With GGA-PBEsol, we obtain for InGa5P2As4 (P3m1) a lattice constant a of 3.982 Å and a lattice constant c of 19.79 Å.

With GGA-PBE, we obtain for the neutral N vacancy in trigonal HfNbN2 (P3m1, No. 156) (vs. pure elements, 36 atoms/cell) a formation energy of 2.78 eV.